First-principles data

In2Al2AsSb3 (Imm2), at 2 GPa by r2SCAN => mean density of states in a window of roughly ±0.2 eV centred on E$_F$ 0.445 states/eV per atom
TiNbCo$_6$ (P4/mmm) by r2SCAN => mean density of states in a window of roughly ±0.2 eV centred on E$_F$ 0.798 states/eV per atom
Sr2TiMnO6 (P4/mmm) by PBEsol (remark: not the ground state; doubtful) => mean density of states in a window of roughly ±0.2 eV centred on E$_F$ 0.082 states/eV per atom, spin polarisation in the vicinity of the Fermi level 98.10 %
Pd$_2$Ni$_2$SiGe$_3$ (Pm), biaxial ε$_∥$ = +1.2%, (001) plane by PBEsol => mean density of states in a window of roughly ±0.2 eV centred on E$_F$ 0.293 states/eV per atom, strain energy E$_s$ 2.482 meV per atom, half-trace of the in-plane stress tensor (compression negative) 2.162 GPa
Fe$_2$AsCl, sheet, uniaxial strain ε$_{xx}$ = -1.6%, x ∥ shortest lattice vector by PBEsol => mean density of states in a window of roughly ±0.2 eV centred on E$_F$ 0.475 states/eV per atom, spin polarisation in the vicinity of the Fermi level 38.36 %, maximum local spin moment 2.360 μ_B, strain energy E$_s$ -0.363 meV per atom, uniaxial stress (tension positive) 0.194 N/m
ordered Hf$_{0.5}$Ti$_{0.5}$Si (P2$_1$/m), uniaxially strained by -1% along [010] by BLYP => mean density of states in a window of roughly ±0.2 eV centred on E$_F$ 0.276 states/eV per atom
Li$_3$Pb (Fm-3m) by PBE => mean density of states in a window of roughly ±0.2 eV centred on E$_F$ 0.327 states/eV per atom, mean carrier speed at the Fermi energy 8.247 10⁵ m/s, shear modulus (VRH average) 16.44 GPa, Hill-averaged Young's modulus 40.55 GPa, stiffness matrix element C11 33.59 GPa, stiffness matrix element C12 21.17 GPa
ZrTaGe2 (Pmm2) by MS2 => mean density of states in a window of roughly ±0.2 eV centred on E$_F$ 0.453 states/eV per atom
NbMoO$_5$ (I4mm) by revTPSS => mean density of states in a window of roughly ±0.2 eV centred on E$_F$ 0.279 states/eV per atom
fluorite-type cobalt disilicide, biaxial ε$_∥$ = -3%, (001) plane by PBEsol => mean density of states in a window of roughly ±0.2 eV centred on E$_F$ 0.344 states/eV per atom, mean carrier speed at the Fermi energy 7.241 10⁵ m/s, strain energy E$_s$ 16.43 meV per atom, half-trace of the in-plane stress tensor (compression negative) -6.716 GPa
dysprosium cobalt silicide (DyCo₂Si₂) (I4/mmm) by PBEsol => mean density of states in a window of roughly ±0.2 eV centred on E$_F$ 1.434 states/eV per atom, spin polarisation in the vicinity of the Fermi level -58.47 %, maximum local spin moment 4.787 μ_B
AuSb2 (Fm-3m), on the lattice of AuGa2 by PBEsol => mean density of states in a window of roughly ±0.2 eV centred on E$_F$ 0.436 states/eV per atom, stiffness matrix element C11 316.6 GPa, stiffness matrix element C12 314.2 GPa, stiffness matrix element C44 -19.39 GPa
Cu3Zn (Pmmm) by RPBE => mean density of states in a window of roughly ±0.2 eV centred on E$_F$ 0.304 states/eV per atom, mean carrier speed at the Fermi energy 9.398 10⁵ m/s
HfTiVN$_3$ (P3m1), (10-10) plane strained biaxially by +1.6%, remaining dimensions unchanged by PBEsol => mean density of states in a window of roughly ±0.2 eV centred on E$_F$ 0.499 states/eV per atom, strain energy E$_s$ 10.35 meV per atom, half-trace of the in-plane stress tensor (compression negative) 10.50 GPa
Si$_2$VMo$_2$N$_5$ (R3m) by r2SCAN => mean density of states in a window of roughly ±0.2 eV centred on E$_F$ 0.408 states/eV per atom
Si$_7$C (P-43m) by LDA (remark: doubtful) => mean density of states in a window of roughly ±0.2 eV centred on E$_F$ 0.049 states/eV per atom
C15 ScAl$_2$ by PBE => mean density of states in a window of roughly ±0.2 eV centred on E$_F$ 0.602 states/eV per atom
La$_2$InPbSi$_2$ (Imm2) by PBEsol => mean density of states in a window of roughly ±0.2 eV centred on E$_F$ 0.462 states/eV per atom
ZnCu$_2$SnO$_4$ (P4mm), 6 GPa by LDA+SOC => mean density of states in a window of roughly ±0.2 eV centred on E$_F$ 0.346 states/eV per atom
NbTiN$_2$ (P4/mmm) by rev-vdW-DF2 => mean density of states in a window of roughly ±0.2 eV centred on E$_F$ 0.462 states/eV per atom, mean carrier speed at the Fermi energy 7.725 10⁵ m/s
InCuO (Cmme) by r2SCAN+D3(BJ) (remark: doubtful) => mean density of states in a window of roughly ±0.2 eV centred on E$_F$ 0.104 states/eV per atom
face-centered cubic elemental silver by PBE => mean density of states in a window of roughly ±0.2 eV centred on E$_F$ 0.275 states/eV per atom, mean carrier speed at the Fermi energy 13.95 10⁵ m/s, free-carrier plasma energy averaged over all directions 8.986 eV, (ρλ)_avg over directions 8.678 10⁻¹⁶ Ω m²; vs lab value: plasma energy = 9.2 eV (optical constants)
Ti$_2$NbHfSi$_4$ (Pmm2), with the lattice vectors of Ti$_2$NbVSi$_4$ by TPSS => mean density of states in a window of roughly ±0.2 eV centred on E$_F$ 0.499 states/eV per atom
ZrAl3-type Pd$_3$In, I4/mmm starting geometry (form 1) by revPBE (remark: doubtful) => mean density of states in a window of roughly ±0.2 eV centred on E$_F$ 0.301 states/eV per atom